Simulation summary

crystal & space group & method & result \\
\hline
Sc₂Rh₃Sn & P-3m1 & DFT (r2SCAN) & mean net atomic charge of Sc from Bader analysis 1.59 e; mean net atomic charge of Rh from Bader analysis -1.16 e; mean net atomic charge of Sn from Bader analysis 0.30 e \\
SrRh3Ge2 & P6/mmm & DFT (r2SCAN) & mean net atomic charge of Sr from Bader analysis 1.41 e; mean net atomic charge of Rh from Bader analysis -0.60 e; mean net atomic charge of Ge from Bader analysis 0.19 e \\
Zr2ZnN & P63/mmc & DFT (r2SCAN) & mean net atomic charge of Zr from Bader analysis 1.55 e; mean net atomic charge of Zn from Bader analysis -1.12 e; mean net atomic charge of N from Bader analysis -1.98 e \\
BaAgW₂O₈ & P-1 & DFT (r2SCAN) & mean net atomic charge of Ag from Bader analysis 1.06 e; mean net atomic charge of Ba from Bader analysis 1.71 e; mean net atomic charge of W from Bader analysis 3.07 e; mean net atomic charge of O from Bader analysis -1.11 e \\
Ba₂PdAg₃Bi₄ & P-4m2 & r2SCAN+rVV10 & mean net atomic charge of Ba from Bader analysis 1.30 e; mean net atomic charge of Pd from Bader analysis -0.55 e; mean net atomic charge of Ag from Bader analysis -0.32 e; mean net atomic charge of Bi from Bader analysis -0.28 e \\
Sc₃IrAg & Cmcm & DFT (r2SCAN) & mean net atomic charge of Sc from Bader analysis 1.29 e; mean net atomic charge of Ir from Bader analysis -2.46 e; mean net atomic charge of Ag from Bader analysis -1.29 e \\
Ca₃SbN & Pm-3m & DFT (r2SCAN) & mean net atomic charge of Ca from Bader analysis 1.39 e; mean net atomic charge of Sb from Bader analysis -2.12 e; mean net atomic charge of N from Bader analysis -2.06 e \\
Pt₅Al & C2/m & DFT (r2SCAN) & mean net atomic charge of Pt from Bader analysis -0.44 e; mean net atomic charge of Al from Bader analysis 2.21 e \\